First-principles data

Q: What does AM05 give for Au4ZnCd3 (space group R-3m)?
A: The theoretical E_g is 0.00 eV.

Q: What does PBE give for the (11-20) facet of trigonal Li3LaPSb (space group P3m1) (thickness t = 8.9 Å)?
A: The CBM depth below vacuum is 2.98 eV.

Task: estimate the r2SCAN result for Ga substituting for Si (GaSi) (next to 1 Mo, 3 Nb, 9 Si and 1 Ti) in orthorhombic TiNb2MoSi8 (space group C222) (1-in-16 replacement).
Answer: substitutional energy 0.19 eV

Task: estimate the SevenNet-0+D3(BJ) (machine-learned potential) result for the (010) facet of orthorhombic Ta2O5 (space group Cmmm) (thickness t = 19.5 Å).
Answer: surface energy 0.85 J/m^2